Calculated properties

crystal	symmetry	method	result
C$_{6}$H$_{4}$Br$_{2}$	No. 14	r²SCAN+rVV10	density of states effective mass for electrons 3.7 m_0; effective conduction band density of states (300 K) 1.8e+20 cm^-3; splitting between the lowest and second-lowest conduction bands 0.00 eV; hole mass 3.8 m_0; valence-band density-of-states effective mass 11 m_0; effective valence band density of states (300 K) 9.5e+20 cm^-3
IrAsSe	No. 29	r²SCAN shifted to the HSE06 gap	a-axis refractive index at 589 nm 4.15; index of refraction along b at a wavelength of 589 nm 4.18; refractive index n in the crystallographic c direction at λ = 589 nm 4.16
RbCuTe	No. 12	r²SCAN+rVV10 shifted to the HSE06 gap	principal index of refraction at λ = 589 nm with vibration direction 35° from c 2.17; index of refraction along b at a wavelength of 589 nm 2.79; RI at 589 nm (vibration direction 47° from a) 2.79
ThPd	No. 62	DFT-r2SCAN	ratio of absorption cross-section to particle volume for a small sphere suspended in water at wavelengths of 400 to 700 nm 20 μm²/μm³; ratio of absorption cross-section to particle volume for a small sphere suspended in water at wavelengths of 700 to 1350 nm 3.9 μm²/μm³